Computed values

Task: estimate the DFT (PBEsol) result for the Sc$_{2}$AlN$_{3}$(001) surface in Immm (9.2 Å film).
Answer: mean distance to the nearest neighbour 2.051 Å, distance between the film's outermost nuclei 7.405 Å and shortest distance between two atoms 1.956 Å

Q: What does DFT (PBEsol) give for GeHf$_{3}$O$_{8}$ in P$\bar{4}$m2?
A: The formation energy is -2.91 eV/atom.

Task: estimate the DFT (PBE) result for neutral interstitial hydrogen in Sr$_{4}$PtAu$_{3}$As$_{4}$ in P6$_{3}$/mmc (24-atom cell).
Answer: largest shift of a host atom 0.205 Å

Q: What does revPBE give for the AlBAsSb(11$\bar{2}$0) surface in R3m (3.9 Å film) (remark: doubtful: it includes the strain energy of another functional's geometry)?
A: The surface energy is 0.48 J/m2.

Task: estimate the PET-OMat-S+D3(BJ) (machine-learned potential) result for ordered GaTe$_{0.5}$Se$_{0.5}$ in P$\bar{3}$m1 (remark: without LO-TO splitting).
Answer: highest zone-center phonon frequency 286 cm-1

Q: What does DFT-LDA give for the (100) surface of Ge3Si2C in Imm2 (7.3 Å film)?
A: The surface energy is 1.29 J/m2.

Task: estimate the PBE+D3(BJ) result for a 2D slab of TiSn$_{2}$SSe$_{5}$ in Cm (1 layer) (remark: doubtful).
Answer: work function 5.59 eV

Task: estimate the DFT (PBE) result for a (10$\bar{1}$0)-oriented film of PdCrSb$_{2}$ (about 7 Å thick).
Answer: net magnetic moment 0.76 μB/atom

Task: estimate the DFT (PBEsol) result for phosphorus on the carbon site in ZrNbCN in P4/mmm (under +3.6% of biaxial strain in the (001) plane (on the ordered crystal's own axes), 1 in 8).
Answer: density of states within about 0.4 eV of the Fermi level 0.372 states/eV per atom

Task: estimate the PET-OMat-S (machine-learned potential) result for RuRh$_{2}$ in P$\bar{3}$m1.
Answer: volume 14.0 Å³/atom

Q: What does DFT (PBE) give for ordered Cd$_{0.5}$Zn$_{0.5}$Te in P3m1?
A: The computed widest gap near the Fermi level is 0.613 eV and the computed gap between filled and empty levels is 0.613 eV.

Q: What does DFT (PBEsol) give for the Ag$_{2}$Se(010) surface in Cmcm (3.9 Å film)?
A: The surface energy is 0.18 J/m2.